Computed values

scandium hafnium technetium oxide (ScHf$_4$Tc$_3$O) [P4/mmm, no. 123]
functional: DFT (r2SCAN)
bulk modulus B: 175 GPa

La$_2$Mo$_2$O$_{12}$TlV [P4/nbm, no. 125]
functional: DFT (r2SCAN)
bulk modulus B: 72 GPa